CuCo3Nb2 (No. 166)
functional: r²SCAN
remark: doubtful: the cells may be in different spin or electronic states, so their differences needn't come from the stated change
single-crystal elastic constant C33: 402.4 GPa
single-crystal elastic constant C44: 89.59 GPa

In2Al2P3As (R3m), +1% uniaxial strain along [0001]
functional: r²SCAN
energy difference ΔE with respect to the unstrained lattice: 0.967 meV atom⁻¹
stress along the uniaxial loading direction (positive for tension): 1.311 GPa

YAu2Ge2 (I4/mmm)
functional: HSEsol
remark: without LO-TO splitting
ω_max(Γ): 300 cm^-1

BiNiLa (No. 216)
functional: AM05
remark: doubtful
static dielectric constant κ: 26.4